Computed values

Crystal; Symmetry; Theory; Hole effective mass (harmonic mean over directions) [m₀]
O8SiTi3; #12; PBE; 2.155